SCAN run on La2GaAlSe6 [C2/m] finished: harmonic mean of the directional hole effective masses = 0.402 mₑ